DFT results

At the LDA level, a neutral C vacancy defect (Va_C) (4-fold site) in SbVC₂ [R3m] (28-atom cell, μ_i = μ_i(pure element)) (remark: doubtful: it includes the strain energy of another functional's geometry) shows a formation energy of -1.20 eV. According to MACE-MPA-0+D3(BJ) (machine-learned potential), a neutral Cs vacancy defect (Vac_Cs) in Cs₂SiAs₂ [Ibam] (30-atom cell, μ_i = μ_i(pure element)) has a formation energy of 1.43 eV. According to TPSS, a neutral W vacancy defect (Vac_W) (site 1 of 2) in W₃MoS₈ [P-6m2] (36-atom cell, μ_i = μ_i(pure element)) (remark: doubtful: it includes the strain energy of another functional's geometry) has a formation energy of 5.76 eV. At the PBEsol level, a neutral O vacancy defect (Vac_O) (next to 2 Zr) in Ba₂ZrSnO₆ [P4/mmm] (30-atom cell, μ_i = μ_i(pure element)) shows a formation energy of 6.52 eV. At the PBE level, a neutral Si vacancy defect (Vac_Si) in stishovite (silica) [P4₂/mnm] (-3.6% biaxial (001) strain, 24-atom supercell, Si-rich conditions) shows a formation energy of 13.44 eV. According to SevenNet-0 (machine-learned potential), a neutral O vacancy defect (Vac_O) (next to 1 Ti and 2 Zr) in zirconium titanate (ZrTiO₄) [Pmc2₁] (24-atom cell, μ_i = μ_i(pure element)) has a formation energy of 5.83 eV. According to PET-MAD-S 1.6+D3(BJ) (machine-learned potential), a neutral Te vacancy (site 1 of 6) in Cd5HgTe6 [P3m1] (36-atom cell, from the pure elements) has a formation energy of 1.71 eV. According to PET-OMAD-S (machine-learned potential), a neutral Si vacancy defect (Vac_Si) (4-fold site) in GeSi₂C₂Sn [P3m1] (24-atom cell, μ_i = μ_i(pure element)) has a formation energy of 1.51 eV. According to PET-OMat-S (machine-learned potential), a neutral Zr vacancy in Ruddlesden-Popper Ba2ZrO4 [I4/mmm] (35-atom cell, from the pure elements) has a formation energy of 15.25 eV. According to revTPSS, a neutral Ta self-interstitial (Taᵢ) in LaYTa₂O₈ [P2] (24-atom cell, μ_i = μ_i(pure element)) (remark: doubtful: it includes the strain energy of another functional's geometry) has a formation energy of 4.64 eV. At the PBEsol level, a neutral C vacancy defect (Vac_C) (site 1 of 6) in SnSi₅C₆ [P3m1] (48-atom cell, μ_i = μ_i(pure element)) shows a formation energy of 2.92 eV. At the TPSS level, a neutral Ge vacancy defect (Vac_Ge) in GeSiO₄ [I-4] (30-atom cell, μ_i = μ_i(pure element)) (remark: doubtful: it includes the strain energy of another functional's geometry) shows a formation energy of 9.16 eV.